Computed values

| formula | case | method | remark | ⁶⁷Zn C_Q [MHz] |
|---|---|---|---|---|
| a-InGaZnO$_4$ | Zn atom (bonded to 4 O; 3.36 Å from the defect) at interstitial H (charge -1; as H on metal; nearest metals Zn at 1.7 Å, Ga at 1.7 Å, Zn at 2.7 Å, Ga at 3.2 Å and Ga at 3.2 Å) | LAK on r²SCAN geometries | such values missed their lab check; a learned potential made the glass; usually not the lowest form at this charge | -23.8 |